Computed values

Task: estimate the r2SCAN with independent particles and HSE06's gap, at 589 nm result for Ca2AuO3 (C2/m).
Answer: refractive-index anisotropy Δn at 589 nm (when below the direct energy gap) 1.583 and real part of the refractive index at 589 nm (provided the direct gap exceeds the photon energy) 3.01